Zr3GaO (Cmcm), (100) surface, 6.9 Å film; DFT-PBEsol; calculated band gap: 0.00 eV
MgAgSn (F-43m); DFT-PBEsol; density of states within about 0.2 eV of the Fermi level: 0.354 states/eV per atom; mean Fermi velocity: 9.947 10⁵ m/s; shear modulus (Hill average): 24.41 GPa; Young's modulus (Hill average): 64.99 GPa; elastic constant C11: 88.73 GPa; elastic constant C12: 51.83 GPa
Ag2In3 (C2/m), (100) surface, 9.0 Å film; HSEsol; density of states within about 0.2 eV of the Fermi level: 0.339 states/eV per atom
Ca3Ag3Ga (P-1), Al substituting for Ga, 1 in 4; DFT-PBEsol; lattice constant a: 4.375 Å; lattice constant b: 5.919 Å; lattice constant c: 14.33 Å; mean distance from the doped site to its 4 nearest neighbours: 2.621 Å; change in volume per atom: 0.267 %
Na2NiCrF7 (Imma, No. 74); DFT-r2SCAN (remark: not the ground state); largest spin moment on one atom: 2.567 μB
InGaAsSb (P2221); optPBE-vdW (remark: doubtful: it includes the strain energy of another functional's geometry); formation energy: -0.15 eV/atom
MoNiAs (P-62m), (10-10) surface, 20.6 Å film; r2SCAN+rVV10; density of states within about 0.2 eV of the Fermi level: 0.708 states/eV per atom
MgPb2SnS4 (P-1, No. 2), magnesium-site zinc (ZnMg), 1/4 substitution; DFT-r2SCAN (remark: doubtful: the cells may differ in a second way, such as a distortion that only some of them made, so their differences needn't come from the stated change); lattice constant a: 4.217 Å; lattice constant b: 7.021 Å; lattice constant c: 7.250 Å; change in volume per atom: 4.293 %
Ga3Al2BAs6 (P1, No. 1), aluminum-site zinc (ZnAl) (site 1 of 2), 1/4 substitution; DFT-r2SCAN; lattice constant a: 3.885 Å; lattice constant b: 6.766 Å; lattice constant c: 10.38 Å; mean distance from the doped site to its 4 nearest neighbours: 2.428 Å; change in volume per atom: -0.541 %
Zr2MoGe2 (P4/mbm), (100) surface, 13.6 Å film; r2SCAN+SOC; calculated band gap: 0.00 eV
Ta2Nb2TiC5 (R3m), V substituting for Nb (site 2 of 2), 1 in 8; MACE-MPA-0 (machine-learned potential); substitution energy: 0.27 eV
Sr2Cu3ZnSn4 (C222), Bi substituting for Sn (site 1 of 3), 1 in 12; vdW-DF3-opt1 (remark: doubtful: it includes the strain energy of another functional's geometry); substitution energy: 0.31 eV
Pd2Au7CuSn6 (Pm), Ag substituting for Au (site 6 of 7), 1 in 14; DFT-r2SCAN; lattice constant a: 8.023 Å; lattice constant b: 4.265 Å; lattice constant c: 9.523 Å; mean distance from the doped site to its 12 nearest neighbours: 2.948 Å
GaAsS3Se (P1, No. 1), neutral selenium-on-sulfur antisite (SeS) (site 2 of 3), 36-atom host supercell; WC; calculated widest gap near the Fermi level: 1.325 eV; calculated gap between filled and empty levels: 1.325 eV
BaPb2Te3 (C2/m, No. 12); DFT-r2SCAN; volume: 37.9 Å³/atom
ordered Al0.5In0.375Ga0.125N (Cm, No. 8); DFT-r2SCAN; density: 5.304 g/cm³; mean distance to the nearest neighbour: 1.936 Å; lattice constant a: 22.12 Å; lattice constant b: 3.270 Å; lattice constant c: 5.679 Å; β of the conventional cell: 104.9 °